DFT results

* Cd4ZnSeTe4 in I-4m2: HISS calculated Eg^dir 1.847 eV
* NiB in Pnma: r2SCAN electronic density of states near the Fermi level (within about 0.2 eV) 0.377 states/eV per atom
* CuNiP in F-43m: PBEsol electron-phonon resistivity at 300 K 7.4 μΩ-cm
* AgNi2AlO4 in I-42m, in the unit cell of AgZn2AlO4: r2SCAN+rVV10 (remark: doubtful: the run may have ended in a false, metastable or unconverged electronic or spin state) electronic density of states near the Fermi level (within about 0.2 eV) 0.305 states/eV per atom, electron spin polarization in an energy window around EF -99.21 %
* A15 Mo3Sn in Pm-3n: TM E_form -0.07 eV per atom
* Hg2Zn in P-3m1: PBEsol D_calc 12.64 g/cc, mean NN distance 2.771 Å, length of lattice vector a 3.345 Å, lattice parameter c 6.325 Å, mean distance d_avg of the 12 nearest atoms from the Hg site 3.126 Å
* RbAuSe2O8 in P-1: HSE06+BSE lowest direct exciton binding energy 2.439 eV, energy of the lowest optically active exciton 2.808 eV
* TiNi2 in Fd-3m, -0.8% uniaxial strain along [001]: PET-OMAD-S (machine-learned potential) (remark: without LO-TO splitting) highest-frequency Γ mode without LO–TO splitting 419 cm^-1
* indium pyrosilicate in C2/m: PBEsol Voigt–Reuss–Hill shear modulus 63.28 GPa, isotropic Young's modulus in the Voigt–Reuss–Hill (VRH) scheme 167.9 GPa, isotropic Poisson ratio (VRH) 0.327, polycrystalline longitudinal sound velocity 7.027 km/s, transverse sound velocity vt of the polycrystalline aggregate 3.564 km/s
* RbLi2BiBr3Cl3 in P1, (100)-plane biaxial strain: -1%: LDA E_strain 0.530 meV/atom, average in-plane stress (σxx + σyy)/2 (tensile > 0) -0.296 GPa
* CaSc2Rh3 in P4/mmm: HSE06 elastic tensor component C33 191.6 GPa, elastic tensor component C44 45.62 GPa, isotropic Poisson ratio (VRH) 0.291, polycrystalline longitudinal sound velocity 5.172 km/s, transverse sound velocity vt of the polycrystalline aggregate 2.807 km/s, Debye characteristic temperature from elastic data 358.8 K
* PbClI in P-1: r2SCAN+rVV10 volume 35.1 A^3/atom
* LaMoN2 in P4/mmm: PET-OMat-S (machine-learned potential) elastic tensor component C44 90.83 GPa, isotropic Poisson ratio (VRH) 0.234, polycrystalline longitudinal sound velocity 6.584 km/s, transverse sound velocity vt of the polycrystalline aggregate 3.880 km/s, Debye characteristic temperature from elastic data 526.6 K
* CdMgSTe in Pmm2, (100)-plane biaxial strain: -2.25%: r2SCAN lowest optical phonon frequency at Γ (imaginary shown as negative) 53.91 cm^-1, mean electronic dielectric constant ε∞ 5.472, long-wavelength index of refraction (isotropic average) 2.339
* ZnScInSSe3 in P1: r2SCAN maximum phonon frequency at Γ (simulation cell) 341.0 cm^-1, E_mix (ref. ZnIn2SSe3 and ZnSc2SSe3, both P1) 9.158 meV/atom
* Cu2NiPt in P4/mmm: r2SCAN E_form -0.07 eV per atom
* magnesium dicarbide in C2/m: vdW-DF3-opt1 lowest optical phonon frequency at Γ (imaginary shown as negative) 154.5 cm^-1
* FrInO2 in I-42d, uniaxial strain ε = +1% along [100]: r2SCAN (remark: without LO-TO splitting) highest-frequency Γ mode without LO–TO splitting 685 cm^-1
* GaGeIO6 in P312, on the lattice of GaPbIO6: sX-LDA calculated bandgap energy 2.88 eV
* Cs2BaMg2S4 in C2/m: PET-OMAD-S (machine-learned potential) volume 30.7 A^3/atom
* TiNb2Co in Imm2, in the unit cell of TiMo2Co: optB88-vdW (remark: doubtful: the cells may be in different spin or electronic states, so their differences needn't come from the stated change) electronic density of states near the Fermi level (within about 0.2 eV) 1.167 states/eV per atom
* Sr2La2O2S3 in C2/m: optB86b-vdW (remark: doubtful: it includes the strain energy of another functional's geometry) E_form -2.75 eV per atom
* Ta2Fe in P-3m1, pressure: 2.5 GPa: PBEsol+DMFT largest lasting magnetic moment of any d shell in the paramagnetic regime 0.413 μ_B, largest instantaneous d-electron local moment 1.780 μ_B, mass enhancement m*/m 1.348
* ordered Mg0.2Zn0.8Se in I-4m2, (001)-plane biaxial strain: -4.5%: r2SCAN (remark: without LO-TO splitting) highest-frequency Γ mode without LO–TO splitting 365 cm^-1